When the (001) facet of Mg3ZnAl intermetallic (No. 12) (film thickness 8.3 Å) is calculated with DFT (LDA), the work function φ is 4.0 eV.
We ran HSE03 on the (101) facet of TiTa intermetallic (No. 123) (film thickness 10.3 Å) and found that its work function φ is 3.4 eV.
When the (100) facet of LuCu2Si2 (lutetium copper silicide) (No. 139) (film thickness 3.9 Å) is calculated with hybrid DFT (HSE06), the work function φ is 4.1 eV.
When a 2D sheet of HfNbSnS6 (hafnium niobium tin sulfide) (No. 149) (2L) is calculated with MS0, the work function φ is 5.8 eV.
When a (010) surface slab of CaMg2Cu2 intermetallic (slab thickness of about 9 Å, indexed in the ordered cell, Mg atoms nearest the surface replaced with Cd) is calculated with DFT (r2SCAN), the work function φ is 3.4 eV.
When the (100) surface of Sn5Se5S (C2/m) (18.3 Å film) is calculated with r2SCAN+SOC, the work function φ is 5.2 eV.
When the (11-20) facet of RhPt3 intermetallic (No. 166) (film thickness 8.2 Å) is calculated with mBEEF, the work function φ is 5.4 eV.
We ran hybrid DFT (HSE06) on the (100) facet of MgLa2Y intermetallic (No. 119) (film thickness 9.9 Å) and found that its work function φ is 2.9 eV.
When the (0001) facet of Pd6AuIn8 intermetallic (No. 148) (film thickness 11.0 Å) is calculated with r2SCAN+SOC, the work function φ is 4.2 eV.
We ran hybrid DFT (HSE06) on the (110) facet of CaYPt2 intermetallic (No. 38) (film thickness 10.0 Å) and found that its work function φ is 3.2 eV.
When the (100) surface of YPt2Si (Pnma) (3.6 Å film) is calculated with DFT (PBEsol), the work function φ is 4.1 eV.
We ran optB88-vdW on a (010) surface slab of Hf3Pd2NiGaAl2 (~12 Å thick ({10-10} of the parent hexagonal lattice)) and found that its work function φ is 4.3 eV.
When the (010) surface of CaGa4 (C2/m) (12.1 Å film) is calculated with r2SCAN+SOC, the work function φ is 4.0 eV.
When the (001) facet of Nb4CrN5 (niobium chromium nitride) (No. 87) (film thickness 6.5 Å) is calculated with DFT (r2SCAN), the work function φ is 3.0 eV.
We ran DFT (PBEsol) on the (0001) surface of Mg3Zr4 (P63/m) (5.0 Å film) and found that its work function φ is 3.8 eV.
We ran HSEsol on a (001) surface slab of SrIrIn2 intermetallic (approximately 8 Å thick, with Cd on the outermost In sites) and found that its work function φ is 3.6 eV.